{"formula": "hexagonal BaZnIn", "sg": "P-6m2", "xc": "DFT-LDA", "remark": "doubtful: it includes the strain energy of another functional's geometry", "E − E(C2/m) [meV/atom]": 37.55}
{"formula": "rhombohedral Cs3RhF6", "sg": "R-3", "xc": "r2SCAN meta-GGA", "E − E(C2/m) [meV/atom]": 0.24}
{"formula": "fluorite-type SiO2", "xc": "RPA@r2SCAN", "E − E(C2/m) [meV/atom]": 1138}
{"formula": "hexagonal CuS", "sg": "P63/mmc", "xc": "RPA@r2SCAN", "E − E(C2/m) [meV/atom]": 83.81}
{"formula": "cubic KCl2", "sg": "Fm-3m", "xc": "DFT-LDA", "remark": "doubtful: it includes the strain energy of another functional's geometry", "E − E(C2/m) [meV/atom]": 370.1}
{"formula": "monoclinic SbS2", "sg": "C2/m", "case": "initial structure: C2", "xc": "B1WC", "remark": "doubtful: it includes the strain energy of another functional's geometry", "E − E(C2/m) [meV/atom]": 0.02}
{"formula": "cubic PdSi2", "sg": "Fm-3m", "xc": "DFT-LDA", "remark": "doubtful: it includes the strain energy of another functional's geometry", "E − E(C2/m) [meV/atom]": -16.55}
{"formula": "tetragonal ScO2", "sg": "I41/amd", "xc": "MACE-MPA-0 (machine-learned potential)", "E − E(C2/m) [meV/atom]": 280.9}
{"formula": "hexagonal AsSb", "sg": "P63mc", "xc": "LDA (VWN)", "remark": "doubtful: it includes the strain energy of another functional's geometry", "E − E(C2/m) [meV/atom]": 189.9}
{"formula": "hexagonal FePdNi", "sg": "P-6m2", "xc": "RPA@PBEsol", "remark": "doubtful: it includes the strain energy of another functional's geometry", "E − E(C2/m) [meV/atom]": 75.27}
{"formula": "1T-NbTe2", "sg": "P-3m1", "xc": "PET-MAD-S 1.6 (machine-learned potential)", "remark": "doubtful: it includes the strain energy of another functional's geometry", "E − E(C2/m) [meV/atom]": 21.08}
{"formula": "TiS2", "sg": "P63/mmc", "xc": "rSCAN", "remark": "doubtful: it includes the strain energy of another functional's geometry", "E − E(C2/m) [meV/atom]": -9.70}
{"formula": "Cu2Te", "sg": "P21/c", "xc": "HSE06+D3(BJ)", "remark": "doubtful: it includes the strain energy of another functional's geometry", "E − E(C2/m) [meV/atom]": -32.53}